Calculated properties

At the r²SCAN+U level, γ-FeO(OH) (space group Cmc21) shows a G-modulus of 51 GPa and an elastic modulus of 130 GPa.
At the Boltzmann equation in r²SCAN+U level, usovite-type Ba2CaCoV2F14 (remark: without scattering by spins) shows a r2SCAN+U anisotropy ratio (max/min) of the lattice thermal conductivity at 300 K of 1.35, a lowest directional κL at 300 K (r²SCAN+U) of 1.07 W/(m·K) and a κl,avg (300 K, phonon BTE, r2SCAN+U) of 1.26 W/(m·K).
At the r2SCAN level, Mg2ZnO3 (space group Immm) shows a pressure derivative of the highest zone-centre vibrational frequency of 3.54 cm⁻¹ per GPa, a −∂ln ω/∂ln V of the highest-frequency phonon at Γ of 1.23, a pressure coefficient of the highest-frequency Raman mode of 3.54 cm⁻¹ per GPa, a minimum Grüneisen parameter of zone-center modes above 50 cm⁻¹ of 1.22, a hydrostatic bulk modulus of 175 GPa and a highest Γ-point phonon frequency without LO–TO splitting of 505 cm⁻¹.
At the r2SCAN level, Nd3Cu4Sn2Ge2 (space group Immm) (remark: 4f moments left out) shows a net spin moment of 0.00 μ_B/atom.